First-principles data

With r²SCAN, we obtain for the SiO2/4H-SiC(1-100) interface with one nearby C atom replaced by Si (5.6 Å into the 4H-SiC from interface 1, at a site bonded to 4 Si, Fermi level at the VBM of 4H-SiC, against Si and graphite) (remark: one site in one model; not checked against measurements) a formation energy for a defect charge of +2 of 4.62 eV, a formation energy for a defect charge of +1 of 4.49 eV and a formation energy for a defect charge of 0 of 4.66 eV. Calculations on Cl interstitial in 4:1:1 (In:Ga:Zn) amorphous In-Ga-Zn oxide (at a site where it rests at charge -1 as a chloride ion, with Cl bonded to In at 2.60 Å, In at 2.77 Å, In at 2.85 Å, In at 2.87 Å, Fermi level at the conduction band minimum, against ½Cl2) with HSE06 (relaxed in HSE06) (remark: a learned potential made the glass; not checked against measurements; one site in one model) yield an energy of formation for charge state -1 of -0.26 eV. With HSE, we obtain for O interstitial in amorphous InGaZnO4 (mean over 3 sites with 2 In + 1 Ga + 1 Zn around the defect's anion, Fermi level at the conduction band minimum, against ½O2) (remark: a learned potential made the glass; not checked against measurements, and a related check on crystals missed) an energy of formation for charge state -2 of -1.24 eV. With rev-vdW-DF2, we obtain for O atom on the mixed Al/Rh-terminated RhAl(110) surface bearing 6.9 Al(CH3)/nm² (1.01 nm² cell) (remark: this method missed its lab check on clean surfaces; an adsorbed state may be short-lived) a formation energy (reference species: H2O(g), H2(g)) of 0.64 eV and a ΔE_ads relative to the clean surface (positive = weaker adsorption) of 1.20 eV. With HSE, we obtain for a near-interface Ga vacancy, Al2SiO5 on (0001) GaN (3.5 Å into the GaN from interface 1, the Ga face, (0001), of GaN against Al2SiO5, at a site bonded to 4 N, Fermi level at the VBM of GaN, against α-Ga) (remark: one site in one model; the defect moves or rebonds away from this site; includes a wider rearrangement of the stack; not converged with the cell's size; an unsure charge correction; a hybrid's energy for a metal is a doubtful reference; not checked against measurements) a formation energy for a defect charge of +4 of 0.88 eV. With optB88-vdW//rev-vdW-DF2, we obtain for OH adsorbed on Mo(110) precovered with 10.7 CO per nm² (1.12 nm² cell) (remark: the same calculation in rev-vdW-DF2 missed its lab check on clean surfaces) a formation energy (reference species: H2O(g), H2(g)) of -0.87 eV and a ΔE_ads relative to the clean surface (positive = weaker adsorption) of 0.59 eV. Calculations on Sn on Zn's site near the interface of amorphous Al2O3 on amorphous InGaZn4O7 (1.4 Å into the amorphous InGaZn4O7 from interface 2, at a site bonded to 4 O, Fermi level at the VBM of amorphous InGaZn4O7, against grey Sn and hcp Zn) with HSE (remark: one site in one model; includes a wider rearrangement of the stack; not converged with the cell's size; a hybrid's energy for a metal is a doubtful reference; not checked against measurements) yield a formation energy for a defect charge of +2 of -3.13 eV. With RPBE//rev-vdW-DF2, we obtain for CH2CH2OH adsorbate on Ru(0001) predosed with 1.3 dmbd per square nanometre (1.59 nm² cell, dmbd: 2,3-dimethylbutadiene) (remark: the same calculation in rev-vdW-DF2 missed its lab check on clean surfaces) an E_f [CH4(g)/H2O(g)/H2(g) reference] of 2.72 eV. With HSE, we obtain for interstitial H near the interface of orthorhombic HfO2(100) on amorphous SiO2 (1.8 Å into the amorphous SiO2 from interface 1, bonded to 1 O at charge +1, bonded to 1 Si at charge -1, Fermi level at the VBM of orthorhombic HfO2, against H2 molecules) (remark: one site in one model; not checked against measurements) a formation energy for a defect charge of +1 of -3.37 eV and a formation energy for a defect charge of -1 of 4.04 eV. With HSE, we obtain for a Ge vacancy near the interface of SiO2 on Si0.5Ge0.5(001) strained to Si (6.4 Å into the Si0.5Ge0.5 from interface 1, at a site bonded to 2 Ge + 2 Si, Fermi level at the VBM of Si0.5Ge0.5, against Ge) (remark: one site in one model; the defect moves or rebonds away from this site; not checked against measurements) a formation energy for a defect charge of -4 of 6.31 eV. With HSE, we obtain for La replacing Si near the interface of an amorphous La2O3 layer on amorphous SiO2 (2.7 Å into the amorphous SiO2 from interface 1, at a site bonded to 4 O, Fermi level at the VBM of amorphous La2O3, against double hcp La and Si) (remark: one site in one model; includes a wider rearrangement of the stack; not converged with the cell's size; a hybrid's energy for a metal is a doubtful reference; not checked against measurements) a formation energy for a defect charge of -1 of 2.08 eV. With r2SCAN+rVV10//rev-vdW-DF2, we obtain for Pt(CO) adsorbate on the Si-terminated (011) surface of PtSi (axis setting b < a < c) precovered with 12.7 Pt atoms per nm² (1.58 nm² cell) (remark: the same calculation in rev-vdW-DF2 missed its lab check on clean surfaces; the surface itself rearranges; the layer rearranges into a lower form than its reference; the layer is metastable) a formation energy relative to Pt(s), CH4(g), H2O(g) and H2(g) of 1.24 eV and a ΔE_ads relative to the clean surface (positive = weaker adsorption) of -0.05 eV. With RPBE//rev-vdW-DF2, we obtain for Mo((CH3)3CN)2 adsorbed on Mo/Si-terminated tetragonal MoSi2(110) (remark: the same calculation in rev-vdW-DF2 missed its lab check) a formation energy relative to Mo(s), CH4(g), NH3(g) and H2(g) of 7.39 eV. Calculations on HCOO adsorbed on Ir(111) with a precoverage of 2.9 CH2CHCH2 nm⁻² (1.03 nm² cell) with r2SCAN+rVV10//rev-vdW-DF2 (remark: the same calculation in rev-vdW-DF2 missed its lab check on clean surfaces) yield an E_f [H2O(g)/CH4(g)/H2(g) reference] of 1.10 eV and a ΔE_ads relative to the clean surface (positive = weaker adsorption) of -0.03 eV. Calculations on OH adsorbed on Si-terminated MnP-type RhSi(011) (axes b < a < c) precovered with 12.6 Si per nm² (1.58 nm² cell) with rev-vdW-DF2 (remark: this method missed its lab check on clean surfaces; the surface itself rearranges; the layer rearranges into a higher form than its reference, and a lower one may exist; the search may have missed a lower arrangement of the layer) yield a formation energy (reference species: H2O(g), H2(g)) of -1.16 eV and a ΔE_ads relative to the clean surface (positive = weaker adsorption) of 0.06 eV. Calculations on SiF3 adsorbed on the Si-terminated Mo3Si(110) surface pre-covered by 14.8 F nm⁻² (1.35 nm² cell) with rev-vdW-DF2 (remark: this method missed its lab check on clean surfaces; the surface itself rearranges; the layer rearranges into a higher form than its reference, and a lower one may exist; the layer has a lower arrangement that the search missed; may include a further rebuilding of the surface) yield an E_f [HF(g)/SiH4(g)/H2(g) reference] of -3.65 eV and a ΔE_ads relative to the clean surface (positive = weaker adsorption) of 0.95 eV. With HSE, we obtain for In replacing Hf near the interface of an amorphous HfO2 layer on amorphous InGaZnO4 (2.1 Å into the amorphous HfO2 from interface 1, at a site bonded to 7 O, Fermi level at the VBM of amorphous InGaZnO4, against tetragonal In and hcp Hf) (remark: one site in one model; a hybrid's energy for a metal is a doubtful reference; not checked against measurements) a formation energy for a defect charge of +1 of 5.79 eV, a formation energy for a defect charge of 0 of 7.77 eV and a formation energy for a defect charge of -1 of 9.09 eV. With RPBE//rev-vdW-DF2, we obtain for CH3N(CH2)CH3 adsorbed on Al-terminated Ni2Al3(10-11) (remark: the same calculation in rev-vdW-DF2 missed its lab check) an E_f [CH4(g)/NH3(g)/H2(g) reference] of 2.74 eV. With r²SCAN, we obtain for a V_O defect in the vicinity of the interface between HfO2 and the In-terminated (001) surface of InP (2.1 Å into the amorphous HfO2 from interface 1, the upper cation-terminated (001) face of InP against HfO2, at a site bonded to 3 Hf, Fermi level at the VBM of InP, against O2 molecules) (remark: one site in one model; includes a wider rearrangement of the stack; not converged with the cell's size; a lower structure may be missing; not checked against measurements) a formation energy for a defect charge of +2 of 0.19 eV. Calculations on the oxygen vacancy near the interface of a HfO2/SiO2 bilayer on (001)-oriented Si0.75Ge0.25 strained to the lattice parameter of Si (2.5 Å into the amorphous SiO2 from interface 1, the upper (001) face of Si0.75Ge0.25 against SiO2, at a site bonded to 2 Si, Fermi level at the VBM of Si0.75Ge0.25, against O2 molecules) with HSE (remark: one site in one model; not checked against measurements) yield a formation energy for a defect charge of +2 of 8.23 eV, a formation energy for a defect charge of +1 of 8.02 eV and a formation energy for a defect charge of 0 of 5.73 eV. Calculations on AlH(CH3) adsorbed on Al-terminated θ-CuAl2(001) precovered with 1.1 iPr-amd per nm² (1.83 nm² cell, iPr-amd: N,N'-diisopropylacetamidinate) with r2SCAN+rVV10//rev-vdW-DF2 (remark: the same calculation in rev-vdW-DF2 missed its lab check on clean surfaces) yield a formation energy from bulk Al and gaseous CH4 of 0.03 eV. Calculations on O vacancy in amorphous Sn–Zn–O with a cation ratio Sn:Zn of 1:2 (mean over 7 sites with 1 Sn + 3 Zn around the O site, Fermi level at the conduction band minimum, against ½O2) with HSE (remark: a learned potential made the glass; not checked against measurements; some of its traps are shallow in r2SCAN, and may ionise in a larger cell) yield an energy of formation for charge state 0 of 3.25 eV. With HSE, we obtain for interstitial O near the interfaces of HfO2 on an interfacial SiO2 layer on Si(001) (1.6 Å into the amorphous HfO2 from interface 2, the first interface of SiO2 with HfO2, bonded to 4 Hf at charge -2, Fermi level at the VBM of Si, against O2 molecules) (remark: one site in one model; not checked against measurements) a formation energy for a defect charge of -2 of -2.26 eV. With optB88-vdW//rev-vdW-DF2, we obtain for CH2NN on the (111) surface of platinum (remark: the same calculation in rev-vdW-DF2 missed its lab check) an E_f [CH4(g)/NH3(g)/H2(g) reference] of 2.89 eV. Calculations on a single H₂O (molecular or dissociated into 2 OH) in a-InGaO (In:Ga = 1:5) (at a site beside a void where it rests at charge 0 as two hydroxyls, with O bonded to Ga at 1.94 Å, In at 2.18 Å, In at 2.62 Å, and O bonded to Ga at 2.06 Å, In at 2.15 Å, Fermi level at the conduction band minimum, against water vapour) with HSE06 (relaxed in HSE06) (remark: a learned potential made the glass; not checked against measurements, and a related check on crystals missed; without dispersion; one site in one model; includes a lasting rearrangement of the glass) yield an energy of formation for charge state 0 of -0.50 eV. Calculations on an H interstitial near where SiO2 meets the (1-100) face of GaN (0.9 Å into the amorphous SiO2 from interface 2, bonded to 1 O at charge +1, bonded to 1 Si at charge -1, Fermi level at the VBM of GaN, against H2 molecules) with HSE (remark: one site in one model; not checked against measurements) yield a formation energy for a defect charge of +1 of -2.47 eV. With rev-vdW-DF2, we obtain for CH2CCH(CH2)O adsorbed on Rh(100) (remark: this method missed its lab check) an E_f [CH4(g)/H2O(g)/H2(g) reference] of 3.77 eV. Calculations on SiH3 on Co/Si-terminated CoSi(100) with preadsorbed Cp (1.9 nm⁻²) (1.56 nm² cell) with RPBE//rev-vdW-DF2 (remark: the same calculation in rev-vdW-DF2 missed its lab check on clean surfaces) yield a formation energy (reference species: SiH4(g), H2(g)) of -0.67 eV. With HSE, we obtain for an O vacancy near the interface of amorphous HfO2 on amorphous In2O3 (0.6 Å into the amorphous In2O3 from interface 1, at a site bonded to 1 Hf + 2 In, Fermi level at the VBM of amorphous In2O3, against O2 molecules) (remark: one site in one model; a lower state of another sort isn't counted; a lower structure may be missing; not checked against measurements) a formation energy for a defect charge of +2 of -1.81 eV. Calculations on an extra hydrogen atom in an interstitial position near the Al2O3/SiC(0001) boundary (4H polytype) (0.4 Å into the amorphous Al2O3 from interface 2, the C face, (000-1), of 4H-SiC against Al2O3, bonded to 1 C at charge +1, bonded to 1 C at charge -1, Fermi level at the VBM of 4H-SiC, against H2 molecules) with HISS (remark: one site in one model; includes a wider rearrangement of the stack; not checked against measurements) yield a formation energy for a defect charge of -1 of -0.08 eV. With RPBE//rev-vdW-DF2, we obtain for atomic H on RuAl(100), Al termination, precovered by 16.1 H per nm² (1.61 nm² cell) (remark: the same calculation in rev-vdW-DF2 missed its lab check on clean surfaces; the layer rearranges into a higher form than its reference, and a lower one may exist) a formation energy with H2(g) as the reference state of -0.16 eV. Calculations on an O vacancy near the interface of SiO2 on the polar faces of Al0.25Ga0.75N (2.7 Å into the amorphous SiO2 from interface 2, the N face, (000-1), of Al0.25Ga0.75N against SiO2, at a site bonded to 2 Si, Fermi level at the VBM of Al0.25Ga0.75N, against O2 molecules) with r²SCAN (remark: one site in one model; not converged with the cell's size; not checked against measurements) yield a formation energy for a defect charge of +1 of 3.87 eV.